Calculated properties

| formula | space group | method | remark | ΔH_mix relative to Sc₅InN₆ (C2/m) and Al₅InN₆ (C2/m) [meV per atom] |
|---|---|---|---|---|
| InAl₂Sc₃N₆ | Cm | HSE06 | doubtful: it includes the strain energy of another functional's geometry | 65.54 |
| InAl₃Sc₂N₆ | Cm | PBE | - | 83.97 |
| ScAl4InN6 | Cm | PBEsol | doubtful: it includes the strain energy of another functional's geometry | 56.79 |